Simulation summary

Crystal	Case	Theory	Remark	Result
polar o-HfO2 co-doped on the cation sublattice with Si (6.25%) and Ti (6.25%)	0 GPa, Hf28Si2Ti2O64 quasirandom supercell, single configuration	r2SCAN+rVV10	the polar phase is strongly distorted	cell volume normalised by the number of cation sites 33.05 Å^3; mean polar displacement of the anions from their fluorite sites 0.155 Å
Li+Al co-substituted ZnO in the zinc blende structure (cation site fractions: Li 8.33%, Al 8.33%)	0 GPa, Zn40Li4Al4O48 quasirandom supercell, single configuration	r2SCAN+rVV10	-	cell volume normalised by the number of cation sites 22.82 Å^3
Li-Si co-doped wurtzite GaN with 4.17% Li and 8.33% Si on the cation sites	zero stress, single Ga42Si4Li2N48 SQS, lowest-energy unconstrained switching path found, 48 f.u. reversed	r2SCAN+rVV10	-	transition-state cell volume normalized per cation site 22.68 Å^3; axial ratio c/a at the transition state 1.642; calculated E_g (at the transition state) 1.97 eV
Be+Ge co-substituted AlN in the zinc blende structure (cation site fractions: Be 25%, Ge 25%)	0 GPa, Al24Be12Ge12N48 quasirandom supercell, single configuration	r2SCAN+rVV10	-	cell volume normalised by the number of cation sites 19.75 Å^3
polar orthorhombic (Pca21) Hf0.5Zr0.5O2 with Y on 6.25% of the cation sites and Ta on 6.25% of the cation sites	(001) film at +2% biaxial strain, one quasi-random Hf14Zr14Y2Ta2O64 cell, uniform polarization reversal with the polar and spacer layers swapping roles	r2SCAN+rVV10	-	transition-state cell volume normalized per cation site 34.88 Å^3; calculated E_g (at the transition state) 4.28 eV
ZrO2:(V,N) in the polar Pca2₁ phase, 3.12% cation-site V and 1.56% anion-site N	0 GPa, Zr31VO63N quasirandom supercell, single configuration	r2SCAN+rVV10	-	cell volume normalised by the number of cation sites 33.86 Å^3; mean polar displacement of the anions from their fluorite sites 0.276 Å
polar orthorhombic (Pca21) Hf0.5Zr0.5O2 with Sc on 12.5% of the cation sites and compensating vacancies on 3.12% of the O sites	(001) thin film, in-plane biaxial strain 0%, one Hf14Zr14Sc4O62 quasirandom supercell, homogeneous ferroelectric switching with the path passing through the tetragonal polymorph	r2SCAN+rVV10	-	transition-state cell volume normalized per cation site 33.37 Å^3; calculated E_g (at the transition state) 4.33 eV
HfO2 in the polar orthorhombic Pca2_1 structure with S substituted on 1.56% of the anion sites	zero stress, Hf32O63S supercell, lowest-energy unconstrained polarization switching path found for 32 formula units	r2SCAN+rVV10	-	transition-state cell volume normalized per cation site 33.37 Å^3; calculated E_g (at the transition state) 4.05 eV
polar o-HfO2 co-doped on the cation sublattice with Y (12.5%) and W (6.25%)	no applied stress, one quasirandom Hf26Y4W2O64 supercell, single-domain homogeneous reversal, Pbcm-mediated, O crossing from one side of the cation planes to the other	r2SCAN+rVV10	-	transition-state cell volume normalized per cation site 32.86 Å^3; calculated E_g (at the transition state) 2.47 eV
polar orthorhombic (Pca21) HfO2 with La on 6.25% of the cation sites and compensating vacancies on 1.56% of the O sites	(001) film at +2% biaxial strain, one quasi-random Hf30La2O63 cell, uniform polarization reversal through the tetragonal structure	r2SCAN+rVV10	the tetragonal structure is no minimum here, so the path may pass by others	transition-state cell volume normalized per cation site 35.09 Å^3; calculated E_g (at the transition state) 4.24 eV
polar o-Hf0.5Zr0.5O2 co-doped on the cation sublattice with Mg (3.12%) and Ta (6.25%)	0 GPa, Zr15Hf14Ta2MgO64 quasirandom supercell, single configuration	r2SCAN+rVV10	-	cell volume normalised by the number of cation sites 33.28 Å^3; mean polar displacement of the anions from their fluorite sites 0.282 Å
S-doped layered hexagonal Zn0.67Mg0.33O, held flat, with S on 4.17% of anion sites	0 GPa, Zn32Mg16O46S2 quasirandom supercell, single configuration	r2SCAN+rVV10	-	cell volume normalised by the number of cation sites 22.84 Å^3; c/a 1.279
Hf0.5Zr0.5O2 in the polar orthorhombic phase (space group Pca2_1, No. 29) with uncompensated V_O on 1.56% of O sites	(001) film, +2% biaxial strain, Hf16Zr16O63 SQS cell, homogeneous polarization switching via Pbcm with O crossing the cation planes	r2SCAN+rVV10	-	transition-state cell volume normalized per cation site 32.99 Å^3; calculated E_g (at the transition state) 1.94 eV
(Mg, W) co-doped layered hexagonal GaN with 37.5% Mg and 12.5% W on the cation sites, layers held flat	0 GPa, Ga24Mg18W6N48 quasirandom supercell, single configuration	r2SCAN+rVV10	an electronic state is unsure	cell volume normalised by the number of cation sites 23.14 Å^3; c/a 1.310
antipolar orthorhombic (Pbca) ZrO2 with Nd on 6.25% of the cation sites and compensating vacancies on 1.56% of the O sites	clamped to the polar phase's (111) plane at 0% biaxial strain, in its own lowest orientation, one quasi-random Zr30Nd2O63 cell	r2SCAN+rVV10	-	cell volume normalised by the number of cation sites 34.23 Å^3; mean biaxial stress (tension positive) 0.2 GPa
polar orthorhombic (Pca21) Hf0.5Zr0.5O2 with La on 6.25% of the cation sites, Ce on 3.12% of the cation sites and compensating vacancies on 1.56% of the O sites	stress-free, one quasi-random Zr15Hf14La2CeO63 cell, lowest unconstrained path found for polarization reversal in 32 formula units	r2SCAN+rVV10	-	transition-state cell volume normalized per cation site 34.45 Å^3; calculated E_g (at the transition state) 2.63 eV
ZrO2 in space group Pca2₁ (No. 29)	(101)-oriented film at +1% biaxial strain, lowest unconstrained polarization-switching path found for 32 formula units	r2SCAN+rVV10	-	transition-state cell volume normalized per cation site 34.16 Å^3; calculated E_g (at the transition state) 4.64 eV
Ca-Zr co-doped wurtzite AlN with 8.33% Ca and 8.33% Zr on the cation sites	(0001) film, equibiaxial strain 0%, one SQS realization (Al40Ca4Zr4N48), lowest unconstrained path found for polarization switching in 48 f.u.	r2SCAN+rVV10	-	transition-state cell volume normalized per cation site 22.59 Å^3; axial ratio c/a at the transition state 1.582; calculated E_g (at the transition state) 2.38 eV
wurtzite Zn0.67Mg0.33O:Si with 4.17% cation-site substitution and 4.17% of cation sites vacant for charge compensation	0 GPa, Zn28Mg16Si2O48 quasirandom supercell, single configuration	r2SCAN+rVV10	-	cell volume normalised by the number of cation sites 23.19 Å^3; c/a 1.584; internal parameter u averaged over the cell 0.3896
wurtzite Al0.75Sc0.25N with Ca on 2.08% of the cation sites and O on 2.08% of the anion sites	zero stress, single Al35Sc12CaN47O SQS, lowest-energy unconstrained switching path found, 48 f.u. reversed	r2SCAN+rVV10	-	transition-state cell volume normalized per cation site 22.94 Å^3; axial ratio c/a at the transition state 1.544; calculated E_g (at the transition state) 2.93 eV
wurtzite Al0.67Sc0.33N with Ti on 8.33% of the cation sites and C on 8.33% of the anion sites	zero stress, single Al28Sc16Ti4C4N44 SQS, lowest-energy unconstrained switching path found, 48 f.u. reversed	r2SCAN+rVV10	-	transition-state cell volume normalized per cation site 22.35 Å^3; axial ratio c/a at the transition state 1.266; calculated E_g (at the transition state) 1.10 eV
Hf0.5Zr0.5O2 in space group Pca2₁ (No. 29)	(101) film, equibiaxial strain -2%, one SQS realization (Hf16Zr16O64), lowest unconstrained path found for polarization switching in 32 f.u.	r2SCAN+rVV10	-	transition-state cell volume normalized per cation site 33.65 Å^3; calculated E_g (at the transition state) 4.68 eV
zinc and zirconium co-doped Al0.75Sc0.25N, rocksalt phase, at 8.33% and 8.33% of the cation sites, respectively	0 GPa, Al28Sc12Zr4Zn4N48 quasirandom supercell, single configuration	r2SCAN+rVV10	-	cell volume normalised by the number of cation sites 19.20 Å^3
polar o-HfO2 co-doped on the cation sublattice with Mg (6.25%) and Nb (12.5%)	zero stress, single Hf26Nb4Mg2O64 SQS, lowest-energy unconstrained switching path found, 32 f.u. reversed	r2SCAN+rVV10	-	transition-state cell volume normalized per cation site 32.86 Å^3; calculated E_g (at the transition state) 3.31 eV